DFT results

| crystal | space group | system | method | remark | result |
|---|---|---|---|---|---|
| Rb$_2$TiBr$_6$ | Fm$\bar{3}$m, no. 225 | neutral O$_{\mathrm{i}}$ defect, simulation box of 36 atoms | r²SCAN | - | maximum host-atom displacement 1.518 Å |
| ZrTe | - | Se$_{\mathrm{Te}}$ defect in a sheet, 1 of 18 replaced | HSE06 | doubtful | IP 3.94 eV |